First-principles data

Compound & Space group & Theory & Volume [Å³/atom] \\
\hline
AlInP2 & P-3m1 & PBE+D3(BJ) & 21 \\